With r²SCAN+D3(BJ), we obtain for a neutral missing P atom (site 2 of 3) in Al2 As5 Ga6 P3 (Pm) (32-atom cell, from the pure elements) a formation energy of 3.90 eV.
With vdW-DF2, we obtain for a neutral S vacancy in BaAg2GeS4 (I222) (32-atom cell, from the pure elements) (remark: doubtful: it includes the strain energy of another functional's geometry) a formation energy of 1.08 eV.
Calculations on a neutral Ga-on-Sn antisite (site 2 of 2) in Pd9GaSn2 (I4mm) (24-atom cell, from the pure elements) with DFT (LDA) (remark: doubtful: it includes the strain energy of another functional's geometry) yield a formation energy of 0.19 eV.
Calculations on neutral Pd on the Cu site in Cu4 La1 Pd8 (C2/m) (26-atom cell, from the pure elements) with PET-OMat-S (machine-learned potential) yield a formation energy of 0.34 eV.
With r²SCAN-L, we obtain for a neutral C interstitial in IrRh5S8 (I-4m2) (28-atom cell, from the pure elements) (remark: doubtful: it includes the strain energy of another functional's geometry) a formation energy of 2.70 eV.
With DFT (LDA), we obtain for a neutral Sc-on-Ni antisite in Sc4Ru2NiGa (R-3m) (32-atom cell, from the pure elements) (remark: doubtful: it includes the strain energy of another functional's geometry) a formation energy of 1.18 eV.
With MACE-MPA-0 (machine-learned potential), we obtain for a neutral missing Ca atom (20-fold site) in Ag2 Al7 Ca3 (R3̄m) (48-atom cell, from the pure elements) a formation energy of 2.61 eV.
With PET-OMat-S (machine-learned potential), we obtain for a neutral Zr vacancy in ZrAgZnSn (Pmmm) (32-atom cell, from the pure elements) a formation energy of 2.08 eV.
With DFT (LDA), we obtain for a neutral Zr-on-Ge antisite in Zr2Cu2GeSiSb2 (P-4m2) (32-atom cell, from the pure elements) (remark: doubtful: it includes the strain energy of another functional's geometry) a formation energy of 1.80 eV.
Calculations on a neutral B interstitial in NbPt3Ni8 (P3m1) (36-atom cell, from the pure elements) with DFT-PBEsol yield a formation energy of 0.34 eV.
With PET-OMat-S (machine-learned potential), we obtain for neutral Te on the Pd site (next to 2 Sb and 4 Te) in Pd2 Sb1 Te3 (P3̄) (36-atom cell, from the pure elements) a formation energy of 1.33 eV.
Calculations on neutral Co on the Al site in Al3 Co1 Cu1 Hf3 Rh1 (P6̄) (27-atom cell, from the pure elements) with r²SCAN+rVV10 (remark: doubtful: it includes the strain energy of another functional's geometry) yield a formation energy of 1.09 eV.